rhombohedral NiMn4N5 in No. 166 / DFT-r2SCAN / atomic volume: 9.0 Å³ per atom
antifluorite magnesium germanide / DFT-r2SCAN / magnetic moment per atom: 0.00 μ_B/atom
Y4In3SnN4 in P4/nmm / DFT-r2SCAN / atomic volume: 18.9 Å³ per atom
1T-SiTe2 in P-3m1 / r2SCAN+D4 / modulus of rigidity (G): 11 GPa / Young's modulus (Y): 30 GPa